1. amorphous In-Ga-Zn oxide (In:Ga:Zn = 1:4:1), Ga atom (bonded to 5 O; 3.66 Å from the defect) at interstitial H (charge +1; as a hydroxyl; nearest metals Ga at 2.4 Å, Ga at 2.4 Å, Ga at 2.8 Å, Zn at 3.0 Å and Ga at 3.1 Å): HSE06 on r2SCAN geometries (remark: such values missed their lab check; a learned potential made the glass) ⁷¹Ga quadrupolar coupling constant C_Q 19.8 MHz
2. amorphous form of Ga₂O₃, Ga atom (bonded to 4 O at 1.81 to 1.85 Å), melt-quench model no. 7, without defects: LAK on r2SCAN geometries (remark: such values missed their lab check; a learned potential made the glass) ⁷¹Ga quadrupolar coupling constant C_Q -9.1 MHz
3. amorphous In-Ga oxide (In:Ga = 1:5), Ga atom (bonded to 5 O; to 4 O without the defect; 2.46 Å from the defect) at interstitial H (charge -1; as H on metal; nearest metals In at 1.8 Å, Ga at 2.5 Å, Ga at 2.7 Å, Ga at 2.9 Å and Ga at 3.0 Å): r2SCAN meta-GGA (remark: such values missed their lab check; a learned potential made the glass; usually not the lowest form at this charge) ⁷¹Ga quadrupolar coupling constant C_Q -20.9 MHz, EFG tensor asymmetry 0.20
4. amorphous gallium-zinc oxide (5:1 Ga:Zn), Ga atom (with a share of the trapped electrons; neighbours O at 1.92, 1.93 and 1.96 Å; nearest metal Ga at 2.39 Å; 3.39 Å from the defect) at interstitial H (charge -1; as a hydroxyl; nearest metals Ga at 2.5 Å, Ga at 2.5 Å, Ga at 2.5 Å, Zn at 2.6 Å and Ga at 3.2 Å): HSE06 on r2SCAN geometries (remark: such values missed their lab check; a learned potential made the glass; metals trap two of the electrons) ⁷¹Ga quadrupolar coupling constant C_Q -31.9 MHz, EFG tensor asymmetry 0.17